t-KNbO3(001) (space group P4mm) between TiN(001) electrodes in short circuit, 17 cation planes thick, ending in KO, rock-salt TiN strained to fit the film, started as one domain, polarity named as it started / TASK on r²SCAN+rVV10 geometries (remark: not checked against measurements; the electrode is strained by up to 6.0%; the film split into two opposed domains, so its polarization and field are only means; carriers spilled into the film in r2SCAN+rVV10, so barriers and fields reflect a pinned band edge, not the interface; rough, as the potential in the film isn't linear) / out-of-plane electric field E_film (negative if opposed to the polarization P): 0.1 MV/cm